Computed values

Compound & Symmetry & System & Theory & Result & experiment \\
\hline
chalcopyrite copper aluminum disulfide & - & - & HISS & computed smallest valence-to-conduction band gap at the same k-point 3.628 eV & band gap 3.5 eV (chalcopyrite, direct) \\
BeCdSeTe & I212121 & - & HSE06 hybrid DFT & computed smallest valence-to-conduction band gap at the same k-point 2.203 eV & - \\
MgLiNaTe$_{2}$ & #156 & - & DD-RSH-CAM & computed smallest valence-to-conduction band gap at the same k-point 3.087 eV & - \\
palmierite-type Nb$_{2}$Ba$_{3}$O$_{8}$ & #166 & - & DD-r2SCANH+SOC & computed smallest valence-to-conduction band gap at the same k-point 7.593 eV & - \\
Cu$_{2}$Mg$_{2}$Sr$_{3}$As$_{4}$ & #164 & - & PBE0 & computed smallest valence-to-conduction band gap at the same k-point 1.941 eV & - \\
CdAg$_{2}$SiSeTe$_{3}$ & #8 & (100) in-plane biaxial strain of -3.6%, no out-of-plane cell relaxation & HSE06 hybrid DFT & computed smallest valence-to-conduction band gap at the same k-point 1.381 eV; strain energy E$_{s}$ 25.79 meV/atom; mean in-plane normal stress in the tension-positive convention -3.902 GPa & - \\
RbLi2InBr5Cl & P1 & - & mTASK & computed smallest valence-to-conduction band gap at the same k-point 4.609 eV & - \\
Mo$_{2}$W$_{2}$SSe$_{7}$ & #156 & - & rev-vdW-DF2 & computed smallest valence-to-conduction band gap at the same k-point 0.747 eV & - \\
Zn$_{3}$Cd$_{2}$MgTe$_{6}$ & #156 & - & GW (G0W0@r2SCAN) & computed smallest valence-to-conduction band gap at the same k-point 1.989 eV & - \\
Sn$_{2}$ZrS$_{4}$Se$_{2}$ & #156 & uniaxial [11$\bar{2}$0] strain of +3%, laterally clamped & DD-RSH-CAM & computed smallest valence-to-conduction band gap at the same k-point 2.124 eV & - \\
TaRbSe$_{2}$ & #187 & - & HSE06 hybrid DFT & computed smallest valence-to-conduction band gap at the same k-point 1.281 eV & - \\
CdAg$_{2}$SiSe$_{4}$ & #121 & uniaxial [001] strain of +1%, laterally clamped & HSE06 hybrid DFT & computed smallest valence-to-conduction band gap at the same k-point 1.430 eV; strain energy E$_{s}$ 0.536 meV/atom; uniaxial normal stress (compression negative) 0.654 GPa & - \\
PtScAs & #216 & - & M06-HF & computed smallest valence-to-conduction band gap at the same k-point 3.582 eV & - \\
PbTlTeBr & #160 & - & r2SCAN meta-GGA & computed smallest valence-to-conduction band gap at the same k-point 1.305 eV & - \\
SrGeAs2O8 & C2/m & on the lattice of SrGeP2O8 & vdW-DF3-opt1 & computed smallest valence-to-conduction band gap at the same k-point 2.760 eV & - \\
barium aluminum tantalate (Ba$_{2}$AlTaO$_{6}$) & #225 & - & B1WC & computed smallest valence-to-conduction band gap at the same k-point 5.068 eV & - \\